compound; space group; case; functional; remark; defect formation energy [eV]
Sn3TiS4Te4; C2/m; neutral Te self-interstitial, 36-atom cell, from the pure elements; SG4; doubtful: it includes the strain energy of another functional's geometry; 0.44